DFT results

crystal  symmetry  system  functional  remark  S_F, summed over both spins [Å⁻²]  v_F (Fermi-surface average) [×10⁵ m/s]  density of states at the Fermi level [states/(eV atom)]
Lu2Ni2In  Cmmm  with the a axis shorter than b  RPBE  not checked against measurements  22.5  5.65  0.545
Lu2Au2In  P4/mbm  -  r²SCAN  not checked against measurements; the lattice has imaginary phonons at 295 K in one or more functionals  19.4  6.24  0.503
HfOsP  P-62m  -  r²SCAN  not checked against measurements; the lattice has imaginary phonons at 295 K in one or more functionals  19.2  3.39  0.687